Simulation summary

Task: estimate the MACE-MPA-0+D3(BJ) (machine-learned potential) result for an isolated sheet of HfZrS4 (space group C2/m) (1L nanosheet).
Answer: formation energy -1.57 eV per atom

Task: estimate the GGA-PBEsol result for Y4O4BrCl3 (space group I4mm) (remark: doubtful: it includes the strain energy of another functional's geometry).
Answer: formation energy -3.15 eV per atom

Q: What does PET-OMat-S (machine-learned potential) give for Fe5Co4Pt (space group P4/mmm)?
A: The formation energy is -0.07 eV per atom.

Task: estimate the LDA result for ZrSeTe (space group P3m1).
Answer: formation energy -1.17 eV per atom

Task: estimate the r²SCAN result for MgZnSi2O6 (space group R3) (remark: doubtful: it includes the strain energy of another functional's geometry).
Answer: formation energy -2.70 eV per atom

Task: estimate the r²SCAN result for MgCd3O4 (space group Pm).
Answer: formation energy -1.58 eV per atom

Task: estimate the SCAN result for LiBC5 (space group Amm2) (remark: doubtful: it includes the strain energy of another functional's geometry).
Answer: formation energy -0.23 eV per atom

Q: What does PET-OMat-S (machine-learned potential) give for AuAg2 (space group P-3m1)?
A: The formation energy is -0.04 eV per atom.

Task: estimate the r2SCAN+rVV10 result for LiBiCl4 (space group C2/m) (remark: doubtful: it includes the strain energy of another functional's geometry).
Answer: formation energy -1.47 eV per atom

Q: What does PET-OMat-S (machine-learned potential) give for Si4Sn3Ge (space group Fmm2)?
A: The formation energy is 0.14 eV per atom.

Q: What does PBE+D3(BJ) give for TaW2ZrSe6S2 (space group Pm)?
A: The formation energy is -0.80 eV per atom.

Task: estimate the GGA-PBEsol result for Cs4SnPb3F12 (space group Im-3m).
Answer: formation energy -2.47 eV per atom